| Compound | Space group | Theory | Computed minimum direct energy gap [eV] |
|---|---|---|---|
| TaNbS5 | Cm | HSE06@PBE | 1.573 |
| GeSn3O4 | Cm | HSE03 | 2.424 |
| AlBN2 | P3m1 | PBE+D2 | 2.812 |
| Tl3ClBr2 | P-6m2 | DFT-PBEsol | 1.645 |